HSE06 on r2SCAN geometries run on a-In–Ga–Zn–O with cation ratio In:Ga:Zn = 5:1:3, O atom (bonded to 2 In and 1 Zn; 3.15 Å from the defect) at an O vacancy holding one H (charge +1; as H on metal; the missing O was bonded to 1 Ga and 2 Zn; nearest metals Ga at 1.8 Å, Zn at 2.0 Å, Zn at 2.3 Å, Zn at 2.9 Å and Zn at 3.2 Å) (remark: such values missed their lab check; a learned potential made the glass) finished: ¹⁷O quadrupole coupling constant (C_Q) = 5.88 MHz
rev-vdW-DF2//r2SCAN+rVV10 run on amorphous SiO2 with 4.1 OH groups per square nanometer, reaction O-H* + O-Si(nPr)Cl2* → (O)2Si(nPr)Cl* + HCl (later ligand exchange; following O-H* + Si(nPr)Cl3 → O-Si(nPr)Cl2* + HCl; the grafted Si is bonded to one O of the surface), 1.45 nm² cell (remark: not checked against measurements; one patch of a glass that a learned potential made) finished: net reaction energy to the desorbed, separated products = 0.56 eV, energy change of reaction up to the adsorbed products = 0.28 eV, energy cost of desorbing the gaseous product from the surface = 0.28 eV
r2SCAN+rVV10 run on Co(CO)3(NO)(ads) on clean Co(0001), coverage 1.19 per nm², intact finished: shortest bond from adsorbate Co to surface Co = 2.41 Å, shortest adsorbate–surface C–Co distance = 1.87 Å, shortest adsorbate–surface N–Co distance = 1.81 Å, maximum change in Co–N bond length upon adsorption = 0.176 Å, maximum change in Co–C bond length upon adsorption = 0.152 Å, maximum change in C–O bond length upon adsorption = 0.056 Å
PBE0-D3(BJ)//ωB97X-D3(BJ) run on reaction COS(g) + e⁻ → CS⁻(g) + O(g) (remark: not checked against measurements) finished: thermodynamic threshold energy at 0 K = 6.92 eV
HSE06 on r2SCAN geometries run on amorphous In-Zn oxide (In:Zn = 1:1), Zn atom (bonded to 4 O at 1.96 to 2.03 Å), defect-free, quenched sample 1 (remark: such values missed their lab check; a learned potential made the glass) finished: C_Q (e²qQ/h) of ⁶⁷Zn = 9.5 MHz
PBEsol on HSE06 geometries run on diamond cubic Si (Fd-3m), Sn on Si's site next to interstitial C, charge +1, spin 1/2, about Cs symmetry, nucleus: Sn with 4 Si at 2.55 to 2.70 Å, part of the defect, 3.88 Å from the atom with the most spin (remark: sensitive to the k-mesh) finished: atomic spin population (Voronoi partitioning) = 0.002 electrons
ωB97M-V//ωB97X-D3(BJ) run on the gas-phase dissociation TiCp2Me2⁺ → TiCpMe2 + Cp⁺ (remark: not checked against measurements) finished: reaction energy for dissociation at 0 K = 3.77 eV
r2SCAN molecular dynamics run on AlN (P63mc), recoiling Al atom, wurtzite structure, bonded to 4 N, 192-atom cell at 0 K, kicked along [0.78 0.11 -0.89 -1], 52° from pointing at a bonded neighbour, on a line that passes 1.0 Å from the Al atom 4.2 Å ahead, one trajectory after a recoil of 42.8 eV finished: distance between the recoiling atom and its original site 3.22 fs into the recoil = 0.56 Å, distance between the recoiling atom and its original site 5.17 fs into the recoil = 0.88 Å, distance between the recoiling atom and its original site 7.2 fs into the recoil = 1.20 Å, distance between the recoiling atom and its original site 10.77 fs into the recoil = 1.74 Å, distance between the recoiling atom and its original site 16.22 fs into the recoil = 2.48 Å, distance between the recoiling atom and its original site 24.41 fs into the recoil = 3.35 Å
PBE0-D3(BJ)//ωB97X-D3(BJ) run on gas-phase dissociative electron attachment e⁻ + AlH2(NHtBu) → AlH(NHtBu)⁻ + H (remark: not checked against measurements) finished: thermodynamic threshold energy at 0 K = 2.48 eV
r2SCAN+rVV10 run on bare a-InGaZnO4, C atom (bonded to 2 F and C, and to O of the surface; one of 2 alike) of intact adsorbed hexafluorobutadiene, coverage 0.86 per nm² (remark: one small patch, and a learned potential made the glass; a bond of the surface opens) finished: minimum C–F bond length = 1.34 Å, longest C–F bond length = 1.45 Å, interatomic distance between bonded C atoms = 1.54 Å, adsorbate–substrate bond distance d(C–O) = 1.32 Å, height above the topmost non-hydrogen atom of the adsorbate-free surface = -0.3 Å
optB88-vdW//rev-vdW-DF2 run on CH3CH(CH2)NC(CH3)NCH(CH3)CH3 adsorbed on Al-terminated θ-CuAl2(001) (remark: the same calculation in rev-vdW-DF2 missed its lab check) finished: formation energy relative to CH4(g), NH3(g) and H2(g) = 4.79 eV
optB88-vdW//rev-vdW-DF2 run on scission of surface-bound CH3NH2 into surface-bound CH3 and NH2 on Ru(0001) (remark: the same calculation in rev-vdW-DF2 missed its lab check) finished: activation energy from the adsorbed reactant = 2.02 eV, TS energy vs. gas-phase reactant = 0.64 eV
B3LYP-D4/C-PCM run on the second intermediate in the aqueous cleavage of the Si-O bond of Si(OSiH3)(OH)2-OSiH3 (a cluster model of SiO2) by HF, 3 further explicit waters, etchant at 1 mol/L, associative path; at this point: adduct finished: Si–O distance to the leaving group = 1.878 Å, Si-F bond length (entering group) = 1.703 Å, angle of the new bond relative to the bond to the leaving group = 179 deg
HSE06 hybrid DFT run on alpha-Al2O3 (R-3c, No. 167), native O interstitial next to a native O interstitial, in its lowest form at each charge (remark: the supercell may bias an open shell's anisotropy; not checked against measurements) finished: lowest eigenvalue of the elastic dipole tensor in charge state +1, with the Fermi level at the VBM (positive for lattice expansion) = 25.8 eV, P2 (principal elastic dipole components ordered P1 ≤ P2 ≤ P3, positive = expansive), q = +1, EF = E_VBM = 31.2 eV, largest eigenvalue of the defect force-dipole tensor at charge +1, with the Fermi level at the valence band edge (positive when the defect expands the lattice) = 40.4 eV
RPBE on r2SCAN+rVV10 geometries run on lone yttrium adatom on suspended monolayer 1H-MoS2 with one Mo vacancy and its entire first S coordination shell of six atoms also vacant (remark: the same calculation in r2SCAN+rVV10 missed its lab check; the empty opening is metastable) finished: binding energy at the most stable site, relative to the free atom (positive = bound) = 7.17 eV, transition-state energy for penetration relative to the free atom = -6.43 eV, energy at the global minimum site vs. adatom on the pristine sheet = -5.37 eV, energy relative to an adatom on the pristine sheet at the transition state for passing through = -4.63 eV
HSE06 hybrid DFT run on GaN, H substituting for N finished: nearest-neighbour H–Ga distance, charge state +2 = 2.05 Å, magnitude of the H displacement from its lattice site for defect charge +2 = 0.08 Å, nearest-neighbour H–Ga distance, charge state 0 = 1.64 Å, magnitude of the H displacement from its lattice site for defect charge 0 = 1.19 Å
RPBE run on the CsCl-type RuAl(110) / 7 atomic planes of Ti-terminated rock-salt TiN(111) / CsCl-type RuAl(110) junction, listed from the bottom up, matched at 6:10:6 surface cells, strained by up to 1.6%, each crystal's close-packed rows turned from the last one's by 19° then 19° (remark: the same calculation in r2SCAN missed its lab check; an idealized interface) finished: Wad (TiN/upper RuAl) = 4.04 J/m^2
ωB97M-V//ωB97X-D3(BJ) run on gas-phase dissociation SnH3(SiMe3)⁻ → SnH2(SiMe3) + H⁻ (remark: not checked against measurements; the ion is at best metastable) finished: reaction energy for dissociation at 0 K = 1.92 eV
PBE0-D3(BJ)//ωB97X-D3(BJ) run on gas-phase dissociative electron attachment e⁻ + InMe2(NC4H8) → InMe2⁻ + NC4H8, ligand: pyrrolidino (remark: not checked against measurements) finished: thermodynamic threshold energy at 0 K = 1.33 eV
RPBE//rev-vdW-DF2 run on the reaction CH2NH* → CH2N* + H* on N/Ti-terminated TiN(100) (remark: not checked against measurements) finished: reaction energy at infinite separation of the adsorbed species = 0.61 eV
r2SCAN meta-GGA run on RuSi (Pm-3m, No. 221), F bound to the Ru vacancy, F next to 3 Si and 1 Ru finished: partial charge on fluorine from Bader analysis = -0.91 e, fluorine atomic volume V from Bader partitioning = 9.0 Å^3
r2SCAN+SOC + Boltzmann transport with a constant mean free path run on HfGeTe (P4/nmm), r2SCAN structure (remark: the same calculation in r2SCAN missed its lab check; so anisotropic that a polycrystal's value can lie far from the mean) finished: low-field ordinary Hall constant at 295 K for a field applied along the a direction (positive if hole-like) = -13.3 ×10⁻¹⁰ m³/C, normal Hall coefficient at 295 K in a weak magnetic field parallel to c (negative for n-type conduction) = 0.910 ×10⁻¹⁰ m³/C, 295 K ordinary Hall coeff. (low field, avg. over directions, − for electrons, + for holes) = -8.58 ×10⁻¹⁰ m³/C
r2SCAN on HSE06 geometries run on 4H-SiC, Cl substituting for C next to a H interstitial defect, 4H polytype, charge -1, spin 1/2, on the hexagonal site of C, about C1 symmetry, nucleus: Si with 4 C at 1.89 to 1.91 Å and 1 Si at 2.64 Å, 2.64 Å from the atom with the most spin finished: atomic spin population (Voronoi partitioning) = 0.059 electrons
ωB97M-V//ωB97X-D3(BJ) run on gas-phase dissociation MoCpMe → MoMe + Cp (remark: not checked against measurements) finished: dissociation energy at 0 K = 3.33 eV
r2SCAN meta-GGA run on amorphous Ga2O3, Ga atom (bonded to 4 O; 3.79 Å from the defect) at interstitial H (charge +1; as a hydroxyl; nearest metals Ga at 2.5 Å, Ga at 2.6 Å, Ga at 2.6 Å, Ga at 3.2 Å and Ga at 3.3 Å) (remark: such values missed their lab check; a learned potential made the glass) finished: ⁷¹Ga C_Q = 14.1 MHz, electric field gradient asymmetry parameter = 0.78
r2SCAN+rVV10 run on wurtzite ZnO with Be on 8.33% of the cation sites, (0001) film at -1% biaxial strain, one quasi-random Zn44Be4O48 cell finished: mean Z*⊥(Zn), perpendicular to c = 2.05 e, average Born effective charge of Zn, ∥ c = 2.13 e, mean Z*⊥(Be), perpendicular to c = 1.95 e, average Born effective charge of Be, ∥ c = 2.00 e, mean Z*⊥(O), perpendicular to c = -2.05 e, average Born effective charge of O, ∥ c = -2.12 e
r2SCAN+rVV10 run on wurtzite GaN with Nd on 16.7% of the cation sites, stress-free, one quasi-random Ga40Nd8N48 cell (remark: not checked against measurements) finished: a lattice parameter = 3.303 Å, c-axis lattice parameter = 5.302 Å
PBEsol (partly with r2SCAN force constants) + 3- and 4-phonon and isotope scattering run on InP (remark: not checked against measurements) finished: mean inverse phonon lifetime at 0.5 THz and 300 K = 1.5 ns⁻¹, mean inverse phonon lifetime at 1 THz and 300 K = 4.6 ns⁻¹, mean inverse phonon lifetime at 1.5 THz and 300 K = 9.6 ns⁻¹, mean inverse phonon lifetime at 2 THz and 300 K = 27 ns⁻¹, mean inverse phonon lifetime at 3 THz and 300 K = 44 ns⁻¹
transition-state theory on HSE06-D3(BJ)//r2SCAN+rVV10 (no better than guessing on published processes) run on H-terminated Si(100)-(2×1) (one H per dimer atom) vs. a-SiO2 (4.1 OH/nm²), initial uptake of PCl3 with no inhibitor, precursor at 10 Pa (remark: r2SCAN+rVV10 missed its lab check on sticking probabilities; first steps on ideal surfaces, not a film's selectivity; one patch of a glass that a learned potential made; the limits are for a further step that takes 1 s or no time; the slab has a lower form; this approach missed its lab check on selectivity) finished: lower bound for the base-10 logarithm of the ratio of uptake rates on H-passivated Si versus SiO2 at 400 °C = -1.4, lower bound for the base-10 logarithm of the ratio of uptake rates on H-passivated Si versus SiO2 at 500 °C = -1.3, lower bound for the base-10 logarithm of the ratio of uptake rates on H-passivated Si versus SiO2 at 600 °C = -1.8, upper bound on log₁₀[r_uptake(H-terminated Si)/r_uptake(SiO2)] at T = 400 °C = 0.4, upper bound on log₁₀[r_uptake(H-terminated Si)/r_uptake(SiO2)] at T = 500 °C = 0.4, upper bound on log₁₀[r_uptake(H-terminated Si)/r_uptake(SiO2)] at T = 600 °C = 0.4
RPBE//rev-vdW-DF2 run on ligand-loss step Al(N(CH3)2)3I(ad) → Al(N(CH3)2)2I(ad) + N(CH3)2(ad) on the Al-terminated Al3Ti(110) slab (remark: this method puts whole depositions too far uphill) finished: reaction energy at infinite separation of the adsorbed species = -1.18 eV
DFT-LDA run on polar Pca2₁ ZrO2 containing Mn on 6.25% of cation sites together with compensating O-site vacancies on 3.12% of O sites, stress-free, one quasi-random Zr30Mn2O62 cell, single domain, axis 1 the long one and 3 along the polarization as counted from fluorite (remark: not checked against measurements) finished: C44 = 72 GPa, C55 = 74 GPa, C66 = 107 GPa
ωB97M-V/C-PCM//B3LYP-D4 run on aqueous cleavage of the Si-N bond of SiF-NH at a corner of the cage Si4(NH)6, whose other corners bear H (a cluster model of silicon nitride) by water, 3 further explicit waters, in pure water, associative path (remark: this method missed its lab check; the change with temperature is unreliable; ωB97M-V's Si-N barriers are far below those from measured etch rates) finished: base-10 logarithm of the per-bond Eyring rate (s⁻¹) in neat water at 80 °C = -1.8, base-10 logarithm of the per-bond Eyring rate (s⁻¹) in neat water at 160 °C = -0.8